According to r2SCAN, AgTaS2 (space group P63/mmc) has an interband ε_2 at 3 eV of 5.4 and an interband ε_2 at 5 eV of 6.5.
According to r2SCAN, intermetallic CaPd3Sn2 (space group P6/mmm, hexagonal) has an interband ε_2 at 0.5 eV of 49, an interband ε_2 at 0.75 eV of 37, an interband ε_2 at 1 eV of 26, an interband ε_2 at 1.25 eV of 20, an interband ε_2 at 1.5 eV of 17 and an interband ε_2 at 2 eV of 11.
At the r2SCAN level, intermetallic BaZn2AlSn (space group I4mm, tetragonal) shows an interband ε_2 at 3 eV of 18 and an interband ε_2 at 5 eV of 4.8.
According to r2SCAN, the scandium gallium aluminum oxide Sc4GaAlO (space group Cmcm, orthorhombic) has an interband ε_2 at 0.5 eV of 17, an interband ε_2 at 0.75 eV of 37, an interband ε_2 at 1 eV of 46, an interband ε_2 at 1.25 eV of 35, an interband ε_2 at 1.5 eV of 24 and an interband ε_2 at 2 eV of 16.
At the r2SCAN level, the calcium lanthanum silver silicide CaLaAgSi3 (space group Fmmm, orthorhombic) shows an interband ε_2 at 0.5 eV of 18, an interband ε_2 at 0.75 eV of 19, an interband ε_2 at 1 eV of 16, an interband ε_2 at 1.25 eV of 15, an interband ε_2 at 1.5 eV of 15 and an interband ε_2 at 2 eV of 14.
At the r2SCAN level, intermetallic Mg5ZnIn4 (space group P4/mmm, tetragonal) shows an interband ε_2 at 3 eV of 6.1 and an interband ε_2 at 5 eV of 1.2.
According to r2SCAN, intermetallic CaMg2Cu (space group Cmcm, orthorhombic) has an interband ε_2 at 0.5 eV of 94, an interband ε_2 at 0.75 eV of 46, an interband ε_2 at 1 eV of 37, an interband ε_2 at 1.25 eV of 19, an interband ε_2 at 1.5 eV of 11 and an interband ε_2 at 2 eV of 13.
According to r2SCAN, intermetallic Pt3SnBi2 (space group Cmcm, orthorhombic) has an interband ε_2 at 3 eV of 9.9 and an interband ε_2 at 5 eV of 7.3.
At the r2SCAN level, the nickel rhodium sulfide NiRh5S8 (space group F-43m, cubic) shows an interband ε_2 at 3 eV of 13 and an interband ε_2 at 5 eV of 7.1.
According to r2SCAN, PtGa3 (space group Cmcm) has an interband ε_2 at 3 eV of 21 and an interband ε_2 at 5 eV of 7.6.
According to r2SCAN, the barium cobalt iridium phosphide BaCoIrP2 (space group I-4m2, tetragonal) has an interband ε_2 at 3 eV of 11 and an interband ε_2 at 5 eV of 6.3.
According to r2SCAN, intermetallic ErAu3Al7 (space group R-3c, rhombohedral) has an interband ε_2 at 0.5 eV of 20, an interband ε_2 at 0.75 eV of 19, an interband ε_2 at 1 eV of 24, an interband ε_2 at 1.25 eV of 31, an interband ε_2 at 1.5 eV of 29 and an interband ε_2 at 2 eV of 33.
According to r2SCAN, HfZr8 (space group P6/mmm) has an interband ε_2 at 3 eV of 19 and an interband ε_2 at 5 eV of 7.7.
According to r2SCAN, La3Cu2Sn4 (space group C2/m) has an interband ε_2 at 3 eV of 14 and an interband ε_2 at 5 eV of 9.4.
According to r2SCAN, intermetallic Rh5IrAl6 (space group Cmmm, orthorhombic) has an interband ε_2 at 3 eV of 12 and an interband ε_2 at 5 eV of 5.3.
At the r2SCAN level, intermetallic Y3Ga9Al2 (space group Immm, orthorhombic) shows an interband ε_2 at 0.5 eV of 103, an interband ε_2 at 0.75 eV of 80, an interband ε_2 at 1 eV of 66, an interband ε_2 at 1.25 eV of 53, an interband ε_2 at 1.5 eV of 41 and an interband ε_2 at 2 eV of 30.
According to r2SCAN, intermetallic CaMg8Rh4 (space group I4/mmm, tetragonal) has an interband ε_2 at 3 eV of 11 and an interband ε_2 at 5 eV of 3.8.
According to r2SCAN, intermetallic LaMg4Pt (space group Pmma, orthorhombic) has an interband ε_2 at 0.5 eV of 67, an interband ε_2 at 0.75 eV of 48, an interband ε_2 at 1 eV of 35, an interband ε_2 at 1.25 eV of 32, an interband ε_2 at 1.5 eV of 27 and an interband ε_2 at 2 eV of 15.
At the r2SCAN level, HoPtSi (space group Pnma) shows an interband ε_2 at 3 eV of 12 and an interband ε_2 at 5 eV of 9.0.
At the r2SCAN level, intermetallic NbIrAuZn (space group P4mm, tetragonal) shows an interband ε_2 at 0.5 eV of 40, an interband ε_2 at 0.75 eV of 26, an interband ε_2 at 1 eV of 36, an interband ε_2 at 1.25 eV of 39, an interband ε_2 at 1.5 eV of 24 and an interband ε_2 at 2 eV of 24.
At the r2SCAN level, the lanthanum palladium platinum arsenide La2Pd3PtAs4 (space group P-4m2, tetragonal) shows an interband ε_2 at 0.5 eV of 69, an interband ε_2 at 0.75 eV of 48, an interband ε_2 at 1 eV of 33, an interband ε_2 at 1.25 eV of 18, an interband ε_2 at 1.5 eV of 15 and an interband ε_2 at 2 eV of 13.
According to r2SCAN, Ca4C3S (space group P1, triclinic) has an interband ε_2 at 3 eV of 6.7 and an interband ε_2 at 5 eV of 3.8.
According to r2SCAN, intermetallic MgTiCu4Al2 (space group P4/mmm, tetragonal) has an interband ε_2 at 0.5 eV of 21, an interband ε_2 at 0.75 eV of 28, an interband ε_2 at 1 eV of 27, an interband ε_2 at 1.25 eV of 27, an interband ε_2 at 1.5 eV of 24 and an interband ε_2 at 2 eV of 17.
At the r2SCAN level, Ni6RhIr (space group P-6m2) shows an interband ε_2 at 0.5 eV of 93, an interband ε_2 at 0.75 eV of 56, an interband ε_2 at 1 eV of 49, an interband ε_2 at 1.25 eV of 51, an interband ε_2 at 1.5 eV of 44 and an interband ε_2 at 2 eV of 27.